{"compound": "AuNiSn", "space_group": "P4/nmm", "method": "PBEsol", "DOS near E_F (about ±0.2 eV) [states/eV per atom]": 0.609, "modulus of rigidity (Hill average) [GPa]": 25.68, "VRH Young's modulus [GPa]": 72.24, "single-crystal elastic constant C11 [GPa]": 157.9, "single-crystal elastic constant C12 [GPa]": 104.2, "single-crystal elastic constant C13 [GPa]": 106.8}
{"compound": "trigonal Al2Ge", "space_group": "P-3m1", "method": "rVV10", "DOS near E_F (about ±0.2 eV) [states/eV per atom]": 0.385, "mean Fermi velocity ⟨v_F⟩ [10⁵ m/s]": 10.50}
{"compound": "cubic PtIrCu2", "space_group": "Fm-3m", "method": "WC", "DOS near E_F (about ±0.2 eV) [states/eV per atom]": 1.685, "mean Fermi velocity ⟨v_F⟩ [10⁵ m/s]": 2.454}
{"compound": "tetragonal Ti4TaRu3Al2", "space_group": "P4mm", "method": "r²SCAN", "DOS near E_F (about ±0.2 eV) [states/eV per atom]": 0.906}
{"compound": "rhombohedral In3Al2N4Sb", "space_group": "R3m", "method": "r2SCAN+SOC", "DOS near E_F (about ±0.2 eV) [states/eV per atom]": 0.109}
{"compound": "MnPd2", "space_group": "C2/m", "experimental value": "MnPd2 (orthorhombic, Pnma): ordered moment 4 μB (powder, for Mn, sample with 32 at% Mn, neutron diffraction)", "method": "BEEF-vdW", "remark": "not the ground state", "DOS near E_F (about ±0.2 eV) [states/eV per atom]": 0.419, "spin polarisation of the electronic states near the Fermi level [%]": -17.81, "largest local spin magnetic moment μ_spin [μB]": 3.996}
{"compound": "Hf5Cd", "space_group": "P4/mmm", "method": "PBEsol", "DOS near E_F (about ±0.2 eV) [states/eV per atom]": 1.155, "modulus of rigidity (Hill average) [GPa]": 47.13, "VRH Young's modulus [GPa]": 123.0, "single-crystal elastic constant C11 [GPa]": 174.6, "single-crystal elastic constant C12 [GPa]": 48.92, "single-crystal elastic constant C13 [GPa]": 88.67}
{"compound": "rhombohedral Sr2Pt3Sn", "space_group": "R-3m", "system": "on the lattice of Sr2Rh3Sn", "method": "WC", "DOS near E_F (about ±0.2 eV) [states/eV per atom]": 0.483}
{"compound": "orthorhombic Ru3CN2", "space_group": "Amm2", "method": "PBEsol", "DOS near E_F (about ±0.2 eV) [states/eV per atom]": 0.688}
{"compound": "Cu3Au-type HfPt3", "method": "HSE06", "DOS near E_F (about ±0.2 eV) [states/eV per atom]": 0.052}
{"compound": "trigonal Ge2SSeTe2", "space_group": "P3m1", "method": "HSE06", "DOS near E_F (about ±0.2 eV) [states/eV per atom]": 0.588}
{"compound": "tetragonal Zr4NiCu", "space_group": "I422", "method": "PBEsol", "DOS near E_F (about ±0.2 eV) [states/eV per atom]": 1.040}
{"compound": "cubic TiRuNiAl", "space_group": "F-43m", "method": "LDA", "DOS near E_F (about ±0.2 eV) [states/eV per atom]": 0.719, "mean Fermi velocity ⟨v_F⟩ [10⁵ m/s]": 3.362}
{"compound": "rhombohedral SrNiCu2", "space_group": "R3m", "method": "HSE06", "DOS near E_F (about ±0.2 eV) [states/eV per atom]": 0.344, "mean Fermi velocity ⟨v_F⟩ [10⁵ m/s]": 7.088}
{"compound": "tetragonal Ru3NiSi2", "space_group": "P-4m2", "method": "HSE06", "DOS near E_F (about ±0.2 eV) [states/eV per atom]": 0.613}
{"compound": "hexagonal ZrNiP", "space_group": "P63/mmc", "method": "LDA (VWN)", "DOS near E_F (about ±0.2 eV) [states/eV per atom]": 0.581}
{"compound": "tetragonal Nb2Pt", "space_group": "I4/mcm", "system": "+0.8% biaxial strain in the (001) plane", "method": "r2SCAN+SOC", "DOS near E_F (about ±0.2 eV) [states/eV per atom]": 0.834, "E_strain [meV atom⁻¹]": 3.086, "mean in-plane normal stress in the tension-positive convention [GPa]": 3.496}
{"compound": "AuVS2", "space_group": "R-3m", "method": "LDA+SOC", "DOS near E_F (about ±0.2 eV) [states/eV per atom]": 0.463}
{"compound": "hcp iron", "space_group": "P63/mmc", "system": "+0.75% shear strain between [0001] and [1-100]", "method": "LDA (VWN)", "DOS near E_F (about ±0.2 eV) [states/eV per atom]": 1.191, "mean Fermi velocity ⟨v_F⟩ [10⁵ m/s]": 3.784}
{"compound": "MoPt3", "space_group": "Pmmn", "system": "+1.6% biaxial strain in the (100) plane", "method": "PBEsol", "DOS near E_F (about ±0.2 eV) [states/eV per atom]": 0.754, "E_strain [meV atom⁻¹]": 12.34, "mean in-plane normal stress in the tension-positive convention [GPa]": 7.800}
{"compound": "rhombohedral ordered AlP0.5As0.5", "space_group": "R-3m", "system": "+0.8% biaxial strain in the (0001) plane", "method": "r²SCAN", "DOS near E_F (about ±0.2 eV) [states/eV per atom]": 0.293, "E_strain [meV atom⁻¹]": 1.244, "mean in-plane normal stress in the tension-positive convention [GPa]": 1.419}
{"compound": "rhombohedral niobium ditelluride (NbTe2)", "space_group": "R3m", "method": "optB88-vdW", "DOS near E_F (about ±0.2 eV) [states/eV per atom]": 1.034, "mean Fermi velocity ⟨v_F⟩ [10⁵ m/s]": 2.396}
{"compound": "orthorhombic TiRu5", "space_group": "Cmmm", "method": "PBEsol", "DOS near E_F (about ±0.2 eV) [states/eV per atom]": 1.056}
{"compound": "tetragonal Au2Ni3", "space_group": "I4/mmm", "system": "at 3 GPa", "method": "PBEsol", "DOS near E_F (about ±0.2 eV) [states/eV per atom]": 1.190, "spin polarisation of the electronic states near the Fermi level [%]": -50.56, "largest local spin magnetic moment μ_spin [μB]": 0.515}
{"compound": "Zr4PdAu", "space_group": "I422", "method": "r2SCAN+SOC", "DOS near E_F (about ±0.2 eV) [states/eV per atom]": 0.937}
{"compound": "orthorhombic SrNiPtZn2", "space_group": "Cmcm", "method": "WC", "remark": "doubtful", "DOS near E_F (about ±0.2 eV) [states/eV per atom]": 0.357}
{"compound": "tetragonal ZrAlGa2", "space_group": "P4/mmm", "method": "HSE06", "DOS near E_F (about ±0.2 eV) [states/eV per atom]": 0.416, "mean Fermi velocity ⟨v_F⟩ [10⁵ m/s]": 7.786}
{"compound": "rhombohedral Ta2BeNb3", "space_group": "R-3m", "method": "LAK", "DOS near E_F (about ±0.2 eV) [states/eV per atom]": 0.805}
{"compound": "PdPtAuCu2", "space_group": "Cm", "system": "at 5 GPa", "method": "PBEsol", "DOS near E_F (about ±0.2 eV) [states/eV per atom]": 0.450}
{"compound": "tetragonal Au4Al3", "space_group": "I4/mmm", "system": "+1.8% shear strain between [110] and [001]", "method": "r2SCAN+D4", "DOS near E_F (about ±0.2 eV) [states/eV per atom]": 0.145}
{"compound": "tetragonal Sr2AgMg", "space_group": "P4/mmm", "system": "on the lattice of Sr2AgZn", "method": "HSE06", "DOS near E_F (about ±0.2 eV) [states/eV per atom]": 0.679}
{"compound": "L21 MnNi2Ga", "experimental value": "ordered moment 2.74 μB (L2_1, for Mn, extrapolated to 0 K, polarised neutron scattering)", "method": "r²SCAN", "DOS near E_F (about ±0.2 eV) [states/eV per atom]": 0.703, "mean Fermi velocity ⟨v_F⟩ [10⁵ m/s]": 4.130, "spin polarisation of the electronic states near the Fermi level [%]": -50.37, "largest local spin magnetic moment μ_spin [μB]": 3.753}